SrPbHfTiO6 (I-4) by LDA+U (remark: doubtful: the cell and its end members may not have kept one structure) -> energy of mixing from Sr2HfTiO6 and Pb2HfTiO6 in the I4/m structure -0.575 meV/atom